First-principles data

At the r²SCAN level, a hcp hafnium(0001) slab shows a surface energy γ of 1.9 J/m2.